| formula | space group | system | method | remark | result |
|---|---|---|---|---|---|
| amorphous In-Ga-Zn oxide (In:Ga:Zn = 2:1:2) | - | O atom (bonded to 2 In and 2 Zn at 2.06 to 2.23 Å), defect-free, quenched sample 3 | r2SCAN with semicore states | such values missed their lab check; a learned potential made the glass | ¹⁷O quadrupolar coupling constant C_Q 2.69 MHz |
| AlAs (aluminum arsenide) | - | v(Al)-v(As) pair, energetically preferred configuration in each charge state | DD-r2SCAN | not checked against measurements | lowest eigenvalue of the elastic dipole tensor in charge state +1, with the Fermi level at the VBM (positive for lattice expansion) -0.9 eV; P_2 (principal elastic dipole components ordered P_1 ≤ P_2 ≤ P_3, positive = expansive), q = +1, E_F = E_VBM 0.9 eV; P_1 in the +1 charge state for E_F = E_v (elastic dipole principal values ordered P_1 ≥ P_2 ≥ P_3, positive for dilatation of the crystal) 4.8 eV |
| reaction CH₃CCHC(CH₂)O* + O* → CH₂CCHC(CH₂)O* + OH* on the Mo(110) surface | - | - | optB88-vdW//rev-vdW-DF2 | the same calculation in rev-vdW-DF2 missed its lab check | transition-state energy relative to the separately adsorbed reactants 1.56 eV |
| amorphous In-Ga-Zn oxide (In:Ga:Zn = 1:3:2) | - | Ga atom (neighbours O at 1.85, 1.89 and 1.92 Å; nearest metal Ga at 2.85 Å; 1.82 Å from the defect) with the most spin in its sphere at an O vacancy holding one H (charge 0; as H on metal; the missing O was bonded to 2 Ga and 1 Zn; nearest metals Ga at 1.7 Å, Ga at 1.8 Å, Zn at 2.0 Å, Ga at 3.5 Å and Zn at 3.6 Å) | DFT-r2SCAN | a learned potential made the glass; this form is never the stable one in HSE06 | local s spin magnetization inside the PAW sphere 0.150 electrons; p-orbital spin population in the atom's PAW sphere 0.134 electrons; atomic d spin population ρ_d within the PAW radius 0.000 electrons |
| amorphous Ga₂O₃ | - | Ga atom (bonded to 4 O; to 5 O without the defect; 2.39 Å from the defect) at an O vacancy holding one H (charge +1; as H on metal; the missing O was bonded to 3 Ga; nearest metals Ga at 1.7 Å, Ga at 1.8 Å, Ga at 2.4 Å, Ga at 3.0 Å and Ga at 3.1 Å) | HSE06 on r2SCAN geometries | such values missed their lab check; a learned potential made the glass; includes a lasting rearrangement of the glass | ⁷¹Ga quadrupole coupling constant (C_Q) -22.6 MHz |
| BaZnPb | P6₃/mmc | r2SCAN-relaxed structure | LAK + Boltzmann transport with a constant relaxation time | the same calculation in r2SCAN missed its lab check on Hall coefficients for a constant mean free path; a component's sign depends on the scattering that is assumed; so anisotropic that a polycrystal's value can lie far from the mean | ordinary R_H (B ∥ a, B → 0, 295 K) 75.8 ×10⁻¹⁰ m³/C; R_H (ordinary, B → 0, B ∥ c, T = 295 K, negative if electron-like) 114 ×10⁻¹⁰ m³/C; orientationally averaged weak-field ordinary Hall coefficient at 295 K 88.6 ×10⁻¹⁰ m³/C |
| clean β-Si₃N₄(0001) surface | - | C atom (in CH3; bonded to 3 H, and to Si of the surface; one of 3 alike) of reacted GaMe3 (split into Ga (on N) and 3 × CH3 (on Si)), at a coverage of 0.67/nm² | r2SCAN ΔSCF on r2SCAN+rVV10 geometries | not checked against measurements; the surface is metastable, as it has a lower form; other products may be lower | C 1s binding energy shift with respect to C bound to 3 H and one Ga in gaseous trimethylgallium -0.15 eV; initial-state part of the C 1s shift (relative to C bonded to 3 H and Ga in gaseous GaMe3) 0.91 eV; final-state (screening) part of the C 1s shift (relative to C bonded to 3 H and Ga in gaseous GaMe3) -1.06 eV |
| bilayer-stepped 4H-SiC(000-1), otherwise H-saturated | - | reaction SiCl3CH3(g) → SiCl2CH3* + Cl* (dissociative adsorption) at two neighbouring atoms of a step's edge (bare Si and bare Si), 2.62 nm² supercell | RPBE//r2SCAN+rVV10 | r2SCAN+rVV10 missed its lab check on barriers; a barrierless path may exist; a higher saddle may lie on the way; a spin crossing wasn't calculated | reverse barrier height E_b,rev 2.25 eV |
| clean Ru(0001) surface | - | C atom (bonded to 3 H and C) of intact adsorbed EtI, at a coverage of 0.99/nm² | r2SCAN ΔSCF on r2SCAN+rVV10 geometries | its lab check passed, but had no case like this; at best metastable, as a reacted form is lower | binding energy of the C 1s photoemission line (zero at the Fermi level, calibrated using one measured line) 284.83 eV |
| amorphous InGaZnO4 | - | In atom (bonded to 6 O at 2.11 to 2.29 Å), defect-free, quenched sample 8 | HSE06 on r2SCAN geometries | such values missed their lab check, which had only other elements; a learned potential made the glass | ¹¹⁵In C_Q -197 MHz |
| the reaction Rh(MeCp)(chd)* + O* → Rh(MeCp)* + cyclo[CH(O)CHCH2CH2CHCH]* on Rh(211) | - | chd: 1,3-cyclohexadiene | harmonic transition-state theory on rev-vdW-DF2 | this method missed its lab check on barriers; the barrier may be too low, as DFT didn't follow the whole path; a lower minimum lies just before the saddle; DFT didn't follow the whole path | log10(k_f/s⁻¹) at 200 °C, per site at unit coverages -2.7; log10(k_f/s⁻¹) at 300 °C, per site at unit coverages 0.0; log10(k_f/s⁻¹) at 400 °C, per site at unit coverages 1.9 |
| amorphous oxide with a metal composition of In:Ga:Zn = 5:1:3 | - | In atom (bonded to 5 O; 2.68 Å from the defect) at interstitial H (charge +1; as a hydroxyl; nearest metals Zn at 2.2 Å, Ga at 2.5 Å, In at 2.7 Å, In at 2.7 Å and In at 2.7 Å) | LAK on r2SCAN geometries | such values missed their lab check, which had only other elements; a learned potential made the glass; the structure isn't a minimum in HSE06 | ¹¹⁵In C_Q 104 MHz |
| Os (osmium) | P6₃/mmc | free-standing [10-10] nanowire (d = 1.65 nm), 72 atoms per unit cell, T = 300 K, transport along the wire axis | DFT-r2SCAN | not checked against measurements; the k-mesh may miscount a channel | conductance in the ballistic limit (Fermi energy shifted by -0.2 eV) 13.2 G₀; conductance in the ballistic limit (Fermi energy shifted by -0.1 eV) 13.5 G₀; conductance in the ballistic limit (Fermi energy shifted by +0.1 eV) 11.5 G₀; conductance in the ballistic limit (Fermi energy shifted by +0.2 eV) 12.7 G₀ |
| AlN (aluminum nitride) | - | point defect Cᵢ, charge state 0, S = 1, approximately Cs symmetry | DD-PBE0 on HSE06 geometries | the ground state is unsure | total aluminum spin population 0.31 electrons; total carbon spin population 0.80 electrons; total nitrogen spin population 0.89 electrons |
| the gas-phase reaction GaMe2Cl + HF → GaMeFCl + CH4 | - | - | transition-state theory on ωB97M-V//PBE0-D3(BJ) | not checked against measurements; the barrier from the reactants' complex may be much higher | log10 of the pseudo-first-order rate constant in s⁻¹ at 100 Pa of co-reactant and 200 °C -1.2; log10 of the pseudo-first-order rate constant in s⁻¹ at 100 Pa of co-reactant and 300 °C -0.4; log10 of the pseudo-first-order rate constant in s⁻¹ at 100 Pa of co-reactant and 400 °C 0.1 |
| P21/c-phase ZrO₂ with 12.5% of cation sites Gd, 6.25% of cation sites Si and 3.12% of O sites vacant to compensate charge | - | fully relaxed Zr₂₆Gd₄Si₂O₆₂ supercell, one special quasi-random structure | r2SCAN+rVV10 | - | mean Z* of Gd 4.01 e; mean Z* of Zr 5.20 e; mean Z* of Si 3.85 e; mean Z* of O -2.56 e |